Computed values

1. Ag-Ga-Sn compound Ag12Ga3Sn [P4/mmm, #123]: DFT-r2SCAN (remark: doubtful) mean density of states in a window of roughly ±0.4 eV centred on E_F 0.333 states/eV per atom
2. LaAg2Al2 [P4/nmm], (100) surface, 6.6 Å film: DFT-PBEsol computed band-gap energy 0.00 eV
3. Fr4TlBr5 [I4]: DFT-PBEsol bulk elastic modulus 12 GPa
4. Co-Pt-Ni-Cu compound Co2PtNiCu4 [P3m1, #156]: DFT-PBEsol atomic volume 11.7 A^3/atom
5. Ti-Pd-Cu-In compound TiPdCuIn [F-43m, #216], (110) facet, 4.4 Å slab: DFT-r2SCAN specific surface energy 1.45 J/m2
6. Ti-Ni-Zn compound Ti2NiZn5 [I4/mmm, #139], neutral Ti-on-Zn antisite defect (Ti_Zn) (next to 4 Ni and 8 Zn), 32-site supercell: DFT-HSE06 mean density of states in a window of roughly ±0.4 eV centred on E_F 0.471 states/eV per atom
7. C2Ge5Si6Sn [P1, #1], Ge-site As (As_Ge) (site 1 of 5), 1/10 substitution: r2SCAN+SOC (remark: doubtful: it includes the strain energy of another functional's geometry) ΔE_sub 0.31 eV
8. lanthanum hafnium arsenide (La4HfAs5) [I4, #79], (100) facet, 9.4 Å slab: HISS work function 3.08 eV
9. Mo2CoRh5 [Amm2]: DFT-PBEsol (remark: doubtful) maximum atom-resolved spin moment 0.531 μ_B
10. Zr-Au-In compound Zr3Au2In [P4/mmm, #123]: r2SCAN+SOC mean density of states in a window of roughly ±0.4 eV centred on E_F 0.855 states/eV per atom
11. Fe-Pt-Ni compound Fe4Pt3Ni7 [P4/mmm, #123]: LDA (VWN) mean density of states in a window of roughly ±0.4 eV centred on E_F 1.207 states/eV per atom, spin polarisation near the Fermi level -35.88 %, maximum atom-resolved spin moment 2.634 μ_B
12. GeSiSrZn2 [I4mm, #107], neutral Sr vacancy (V_Sr), 25-atom supercell, elemental reference states: SevenNet-l3i5 (machine-learned potential) formation energy 2.24 eV